HSE06 ΔSCF run on o-Hf0.5Zr0.5O2(100)/a-Al2O3 heterostructure, Hf atom (bonded to 6 O at 1.97 to 2.44 Å; 1.3 Å into the orthorhombic Hf0.5Zr0.5O2 from the interface) in a stack (remark: atoms' shifts narrowly missed their lab check; one small model of the interface; the alloy is an ordered stand-in; the frozen core made Hf's shifts 21% too large in test molecules) finished: Hf 4f core-level shift relative to the mean binding energy inside orthorhombic Hf0.5Zr0.5O2 = -0.11 eV